Simulation summary

crystal	space group	system	functional	remark	result
gas-phase dissociative ionization e⁻ + Mg(NMe2)2 → Mg(NMe2)⁺ + NMe2 + 2 e⁻	-	-	B2GP-PLYP-D3(BJ)//ωB97X-D3(BJ)	not checked against measurements; a ground state's spin is unsure	thermochemical reaction threshold ΔE(0 K) 9.71 eV
GeAsSe	Pnna	Cl on Se's site	DD-RSH-CAM	a further charge may be stable; this method missed its lab check	upper limit of the stable charge-state range 1 e; q_min (lowest stable charge state) -1 e
Pt_Al in CoAl(110) (top surface layer, Al/Co-terminated)	-	-	r2SCAN+rVV10 on rescaled rev-vdW-DF2 geometries	the same calculation in rev-vdW-DF2 missed its lab check on pure metals; the slab may have a lower magnetic state	formation energy of substitutional Pt on the Al site (referenced to the elemental solids) 1.27 eV
gas-phase dissociative ionization e⁻ + SiH2(vinyl) → SiH2 + C2H3⁺ + 2 e⁻	-	-	ωB97M-V//ωB97X-D3(BJ)	not checked against measurements	thermochemical reaction threshold ΔE(0 K) 11.54 eV
monocation [In(S2O3)(H2O)5]⁺ in water solution	-	octahedral, singlet, ligand bound by 1 S; ligand, in any protonation state: thiosulfate	B3LYP-D4/C-PCM with no outer waters	-	largest harmonic vibrational wave number ν̃ 3795 cm^-1
short-circuited metal-ferroelectric-metal capacitor of P4mm PbTiO3(001) with RuO2-terminated SrRuO3(001) as the metal	-	17 cation planes thick, ending in PbO, cubic perovskite SrRuO3 strained to fit the film, abrupt single-domain model, planes counted from the interface that the polarization points away from	r2SCAN+rVV10	not checked against measurements	out-of-plane polar cation–anion displacement in cation layer 1 0.31 angstrom; out-of-plane polar cation–anion displacement in cation layer 2 0.24 angstrom; out-of-plane polar cation–anion displacement in cation layer 3 0.33 angstrom; out-of-plane polar cation–anion displacement in cation layer 4 0.25 angstrom; out-of-plane polar cation–anion displacement in cation layer 5 0.32 angstrom; out-of-plane polar cation–anion displacement in cation layer 6 0.26 angstrom
the reaction N2H4* → 2 NH2* on Ru(0001) precovered with 1.3 (EtCp) per nm²	-	1.59 nm² cell	rev-vdW-DF2	this method missed its lab check on clean surfaces' barriers; any barrier to entering the layer is left out	E_TS − E(gas-phase reactant) -1.13 eV
hexagonal La2O3	-	Ar interstitial defect (Ar_i)	r2SCAN with HSE06 band edges	the carriers may be the host's own; a lower state may be missing; a further charge may be stable	q_min (lowest stable charge state) 0.00 e